{"compound": "AgCu2AsTe4", "space_group": "I-42m", "method": "r2SCAN meta-GGA", "density of states within about 0.2 eV of the Fermi level [states/eV per atom]": 0.212}
{"compound": "1T-PtSe₂", "space_group": "#164", "system": "+2.25% shear strain between [1-100] and [11-20]", "method": "HSE06+D3(BJ)", "density of states within about 0.2 eV of the Fermi level [states/eV per atom]": 0.066}
{"compound": "hcp Al", "space_group": "#194", "system": "+3.6% shear strain between [0001] and [11-20]", "method": "r2SCAN meta-GGA", "remark": "doubtful: the k-mesh, or the interpolation on it, may be too coarse", "energy relative to the unstrained cell [meV/atom]": 2.504, "shear stress [GPa]": 1.091}
{"compound": "YCuO₃", "space_group": "#167", "method": "r²SCAN+rVV10", "remark": "doubtful: it includes the strain energy of another functional's geometry", "formation energy [eV/atom]": -2.32}